Computed values

We ran r²SCAN on Ir1 La6 Zn5 (Cmmm, orthorhombic) and found that its colour CIELAB (L*) is 82, its colour CIELAB (a*) is -3, its colour CIELAB (b*) is 1 and its colour CIELAB (C*) is 3.
We ran r²SCAN on Au6 Pd1 (R$\bar{3}$m, rhombohedral) and found that its colour CIELAB (L*) is 84, its colour CIELAB (a*) is 1, its colour CIELAB (b*) is 9 and its colour CIELAB (C*) is 9.
When B1 Bi2 Sc6 (Fm$\bar{3}$m, cubic) is calculated with r²SCAN, the colour CIELAB (L*) is 76, the colour CIELAB (a*) is -2, the colour CIELAB (b*) is 9 and the colour CIELAB (C*) is 9.
When Ag3 Fe1 O4 (I$\bar{4}$2m, tetragonal) is calculated with r2SCAN+U, the colour CIELAB (L*) is 32, the colour CIELAB (a*) is -3, the colour CIELAB (b*) is -22 and the colour CIELAB (C*) is 22.